{"compound": "aluminum yttrium oxide (AlYO₃)", "space_group": "P3m1", "system": "(0001)-plane biaxial strain: +2%", "method": "DFT-PBEsol", "static dielectric constant": 16, "lab value": "unstrained AlYO3 (phase not stated): static permittivity = 16 (77 K, at 10 GHz)"}
{"compound": "cubic perovskite barium zirconate", "system": "under 8 GPa pressure, initially orthorhombic Amm2", "method": "WC", "enthalpy relative to the Pm-3m structure [meV/atom]": 0.00}